When MgAg₂GeTe₄ [I4̄] is calculated with r2SCAN+rVV10, the m*_DOS,e is 0.55 mₑ, the lightest principal electron mass is 0.29 mₑ, the m*e along the heaviest axis is 0.31 mₑ, the energy separation to the next conduction band at the CBM is 1.93 eV, the hole DOS mass is 0.67 mₑ and the hole effective mass in the lightest direction is 0.44 mₑ.

We ran r²SCAN on PdRuNb₆ [Pm3̄] (wavelength: 633, thickness: 10) and found that its lowest plasma energy ħω_p over all polarisations is 3.74 eV, its R(633 nm) is 70 %, its localized surface plasmon resonance quality factor −ε1/ε2 at 633 nm is 0.32, its color coordinate L* is 86, its CIE a* is 0.00 and its CIE 1976 colour parameter b* is 2.